Computed values

When the (010) surface of Sn4OF6 (space group P212121) (10.7 Å film) is calculated with BLYP, the conduction band minimum below the vacuum level is 2.12 eV.